DFT results

TiV3N4 [#221] by r2SCAN meta-GGA -> electric field gradient V_zz at Ti -0.20 ×10²¹ V/m², EFG asymmetry (Ti) 0.00, magnitude of e²qQ/h at the Ti site 1.18 MHz, position of the highest-frequency peak in the titanium NQR spectrum 0.252 MHz, electric field gradient V_zz at V -1.36 ×10²¹ V/m², EFG asymmetry (V) 0.96
Nb2IrSe6 [#12] by r2SCAN+rVV10 -> electric field gradient V_zz at Nb -8.82 ×10²¹ V/m², EFG asymmetry (Nb) 0.52, magnitude of e²qQ/h at the Nb site 68.2 MHz, position of the highest-frequency peak in the niobium NQR spectrum 11.1 MHz
MgAu5Zn [#123] by r2SCAN meta-GGA -> electric field gradient V_zz at Mg -0.01 ×10²¹ V/m², electric field gradient V_zz at Zn 0.59 ×10²¹ V/m², EFG asymmetry (Zn) 0.00, magnitude of e²qQ/h at the Zn site 1.74 MHz, position of the highest-frequency peak in the zinc NQR spectrum 0.523 MHz
Na2Tl3InBr6 [C2/m] by r2SCAN+rVV10 -> electric field gradient V_zz at Na -0.31 ×10²¹ V/m², EFG asymmetry (Na) 0.49, magnitude of e²qQ/h at the Na site 0.781 MHz, position of the highest-frequency peak in the sodium NQR spectrum 0.406 MHz, electric field gradient V_zz at In 3.19 ×10²¹ V/m², EFG asymmetry (In) 0.37
Cs2CaRuH6 [P-3m1] by r2SCAN meta-GGA -> electric field gradient V_zz at H 0.78 ×10²¹ V/m², EFG asymmetry (H) 0.41, magnitude of e²qQ/h at the H site 0.054 MHz, position of the highest-frequency peak in the hydrogen NQR spectrum 0.046 MHz
Ti4GeN3 [#194] by r2SCAN meta-GGA -> electric field gradient V_zz at Ge -20.0 ×10²¹ V/m², EFG asymmetry (Ge) 0.00, magnitude of e²qQ/h at the Ge site 94.9 MHz, position of the highest-frequency peak in the germanium NQR spectrum 15.8 MHz
Ba6ZnAl [#139] by r2SCAN meta-GGA -> electric field gradient V_zz at Zn -0.24 ×10²¹ V/m², EFG asymmetry (Zn) 0.00, magnitude of e²qQ/h at the Zn site 0.707 MHz, position of the highest-frequency peak in the zinc NQR spectrum 0.212 MHz, electric field gradient V_zz at Al 0.38 ×10²¹ V/m², EFG asymmetry (Al) 0.00
CaRh2Sn [P4/mmm] by r2SCAN meta-GGA -> electric field gradient V_zz at Sn 8.96 ×10²¹ V/m², EFG asymmetry (Sn) 0.00
CrMn3Co4 [#139] by r2SCAN meta-GGA -> electric field gradient V_zz at Cr 0.40 ×10²¹ V/m², EFG asymmetry (Cr) 0.00, magnitude of e²qQ/h at the Cr site 1.44 MHz, position of the highest-frequency peak in the chromium NQR spectrum 0.718 MHz, electric field gradient V_zz at Co 1.66 ×10²¹ V/m², EFG asymmetry (Co) 0.71
CuGaCrSe4 [P4122] by r2SCAN meta-GGA -> electric field gradient V_zz at Cu -0.52 ×10²¹ V/m², EFG asymmetry (Cu) 0.63, magnitude of e²qQ/h at the Cu site 2.75 MHz, position of the highest-frequency peak in the copper NQR spectrum 1.46 MHz, electric field gradient V_zz at Ga -0.27 ×10²¹ V/m², EFG asymmetry (Ga) 0.23
CaLuCuSeS2 [#63] by r2SCAN meta-GGA -> electric field gradient V_zz at Se -5.88 ×10²¹ V/m², EFG asymmetry (Se) 0.12, electric field gradient V_zz at S 3.52 ×10²¹ V/m², EFG asymmetry (S) 0.25, magnitude of e²qQ/h at the S site 5.91 MHz, position of the highest-frequency peak in the sulfur NQR spectrum 2.99 MHz
SrMnAuP [#129] by r2SCAN meta-GGA -> electric field gradient V_zz at Sr -5.25 ×10²¹ V/m², EFG asymmetry (Sr) 0.00, magnitude of e²qQ/h at the Sr site 38.7 MHz, position of the highest-frequency peak in the strontium NQR spectrum 6.46 MHz, electric field gradient V_zz at Mn 1.96 ×10²¹ V/m², EFG asymmetry (Mn) 0.00
SrRhBi [Pnma] by r2SCAN+rVV10 -> electric field gradient V_zz at Bi 22.1 ×10²¹ V/m², EFG asymmetry (Bi) 0.17, magnitude of e²qQ/h at the Bi site 226 MHz, position of the highest-frequency peak in the bismuth NQR spectrum 37.5 MHz
Cs2CeS2Cl2 [#139] by r2SCAN+rVV10 -> electric field gradient V_zz at Cs -3.10 ×10²¹ V/m², EFG asymmetry (Cs) 0.00, magnitude of e²qQ/h at the Cs site 0.257 MHz, position of the highest-frequency peak in the cesium NQR spectrum 0.055 MHz, electric field gradient V_zz at S -0.39 ×10²¹ V/m², EFG asymmetry (S) 0.30
BaScF6 [R-3m] by r2SCAN meta-GGA -> electric field gradient V_zz at Ba 11.5 ×10²¹ V/m², EFG asymmetry (Ba) 0.00, magnitude of e²qQ/h at the Ba site 65.5 MHz, position of the highest-frequency peak in the barium NQR spectrum 32.8 MHz, electric field gradient V_zz at Sc -2.82 ×10²¹ V/m², EFG asymmetry (Sc) 0.00
Zr5Si2P2 [#64] by r2SCAN meta-GGA -> electric field gradient V_zz at Si 2.33 ×10²¹ V/m², EFG asymmetry (Si) 0.42, electric field gradient V_zz at P 1.47 ×10²¹ V/m², EFG asymmetry (P) 0.93